DFT results

Task: estimate the DFT-r2SCAN result for Nb7 Ta2 (C2/m, no. 12) (biaxial ε∥ = -1%, (100) plane).
Answer: longest distance from Nb to its first shell of neighbours 3.343 Å and strain normal to the (100) plane 1.432 %